DFT results

diffusion of the pair of substitutional Cu and a vacancy on Ni sites along the Σ9 (221)[1-10] symmetric tilt grain boundary in CsCl-type NiAl by DFT (PBEsol) (remark: not checked against measurements; a lower path may exist) → diffusion barrier along [1-10] 2.10 eV
Mo3Si in Pm-3n, Hf migration by the vacancy mechanism, on Mo's site, paired with a vacancy of Mo by RPBE on r2SCAN geometries (remark: not checked against measurements; activation energies built on it missed their lab check) → E_m (3D) 3.42 eV, E_saddle,max (solute hops) − E_min (solute–vacancy pair) 3.42 eV